First-principles data

rev-vdW-DF2 run on clean wz-ZnO(101̄0) surface, ordered monolayer of the carboxylic acid C7H6O2 (R-COOH → RCOO* + H*, R = phenyl, H* on a surface anion) (remark: not checked against measurements; a small difference, which magnifies errors) finished: differential reaction energy per molecule from 2.39 to 2.98 molecules/nm² (negative = favorable) = -2.8 eV, differential reaction energy per molecule from 2.98 to 3.98 molecules/nm² (negative = favorable) = -1.6 eV